formula  space group  case  functional  Néel temperature in the mean-field approximation from a fit to the energies of magnetic configurations [K]  paramagnetic Curie temperature θp by total-energy mapping of magnetic orders [K]  magnon bandwidth from energy mapping [meV]  spin-wave velocity vsw from exchange constants fitted to different magnetic orders [km s⁻¹]
Ba2FeTaO6  P4/mmm  transition: Néel  r²SCAN fit to orders  843  -787  95  39.5